HCOOH on ruthenium(0001) with a chd precoverage of 1.3 per nm², 1.59 nm² cell, chd: 1,3-cyclohexadiene by rev-vdW-DF2 (remark: this method missed its lab check on clean surfaces; the search may have missed a lower arrangement of the layer; the clean surface's cell may differ in width) => E_ads − E_ads(clean surface), positive if weaker 0.07 eV
SiH3SiH2SiH2 on Co/Si-terminated CoSi(100) with 4.3 preadsorbed PF3 per nm², in-plane cell area 1.17 nm² by RPBE//rev-vdW-DF2 (remark: the same calculation in rev-vdW-DF2 missed its lab check on clean surfaces; an adsorbed state may be short-lived; an adsorbate has partly split) => E_ads − E_ads(clean surface), positive if weaker 2.51 eV
HCOOH adsorbed on Mo(321) precovered with 2.4 (Cp) per nm², 1.67 nm² cell by optB88-vdW//rev-vdW-DF2 (remark: the same calculation in rev-vdW-DF2 missed its lab check on clean surfaces; the layer has a lower arrangement that the search missed; the clean surface's cell may differ in width) => E_ads − E_ads(clean surface), positive if weaker 0.03 eV
adsorbed H2 on Si-terminated Mo3Si(110) carrying 14.8 pre-adsorbed O per nm², in-plane cell area 1.35 nm² by rev-vdW-DF2 (remark: this method missed its lab check on clean surfaces; the surface itself rearranges; the layer rearranges into a lower form than its reference; it binds differently on the clean surface) => E_ads − E_ads(clean surface), positive if weaker 0.31 eV
CHOH(ads) on Ir(211) with an initial EtCp coverage of 1.6 per nm², in-plane cell area 1.82 nm² by rev-vdW-DF2 (remark: this method missed its lab check on clean surfaces; the clean surface's cell may differ in width) => E_ads − E_ads(clean surface), positive if weaker -0.03 eV
Rh(hfac)(CO)2 adsorbed on Rh(211) precovered with 5.6 O per nm², 1.78 nm² cell, hfac: hexafluoroacetylacetonate by RPBE//rev-vdW-DF2 (remark: the same calculation in rev-vdW-DF2 missed its lab check on clean surfaces; it binds differently on the clean surface) => E_ads − E_ads(clean surface), positive if weaker 1.64 eV